Computed values

Crystal  Symmetry  Case  Functional  Remark  Result
trigonal Hf2S3Se  P3m1, No. 156  substitutional Cl impurity at the S site (Cl_S) (site 3 of 3), 1 in 12  vdW-DF-cx  doubtful  net spin moment of the cell 0.368 μB; largest spin moment on one atom 0.073 μB
Al3NPAs  P3m1  Te substituting for P, 1 in 4  LDA  doubtful  net spin moment of the cell 0.006 μB; largest spin moment on one atom 0.002 μB
monoclinic GaAl5N6  Cm, No. 8  substitutional C impurity at the N site (C_N) (site 2 of 6), 1 in 18  mBJ  -  net spin moment of the cell 1 μB; largest spin moment on one atom 0.345 μB
trigonal In6PAs5  P3m1, No. 156  neutral In vacancy (V_In) (site 1 of 6), 36-atom cell  PBEsol  -  net spin moment of the cell 0.997 μB; largest spin moment on one atom 0.142 μB
rock salt CdO  -  substitutional Cr impurity at the Cd site (Cr_Cd), 25% Cr  HSE06  doubtful: differences from other cells or methods may come from unequal k-meshes, smearings or other settings  net spin moment of the cell 3.926 μB
trigonal Ge3N4  P31c, No. 159  substitutional C impurity at the N site (C_N) (site 3 of 4), 1 in 16  r²SCAN  -  net spin moment of the cell 0.999 μB; largest spin moment on one atom 0.425 μB
CrVO4-III  -  substitutional Mo impurity at the vanadium site (Mo_V), 25% Mo  PBE+U  -  net spin moment of the cell 13 μB; largest spin moment on one atom 3.070 μB
2H-ZnS  -  neutral interstitial H atom (H_i), under -0.5% of biaxial strain in the (0001) plane, 36-atom cell  RPBE  doubtful  net spin moment of the cell 1 μB
monoclinic Sn3Si3N8  Pm, No. 6  substitutional Bi impurity at the Si site (Bi_Si) (site 2 of 3), 1 in 6  r2SCAN+D3(BJ)  doubtful  net spin moment of the cell 0.500 μB; largest spin moment on one atom 0.098 μB
matlockite-type BaFCl  P4/nmm  S substituting for Cl, 1 in 8  mBJ  -  net spin moment of the cell 1 μB; largest spin moment on one atom 0.600 μB
orthorhombic Mg2Zn3O5  Imm2, No. 44  substitutional N impurity at the O site (N_O) (next to 3 Mg and 1 Zn), 10% N  WC  -  net spin moment of the cell 1 μB; largest spin moment on one atom 0.728 μB
hexagonal WMoS4  P-6m2, No. 187  substitutional Sb impurity at the Mo site (Sb_Mo), 1 in 4  r2SCAN+D3(BJ)  doubtful  net spin moment of the cell 0.927 μB